DFT results

| Formula | Case | Functional | Remark | Impurity segregation energy at the most favourable site with respect to a substitutional lattice site in bulk RuAl (negative = exothermic) [eV] |
|---|---|---|---|---|
| Ni substituting for Ru at the Σ7 (321)[-111] symmetric tilt grain boundary in CsCl-type RuAl | one solute atom per 1.00 nm² | RPBE | not checked against measurements | -0.45 |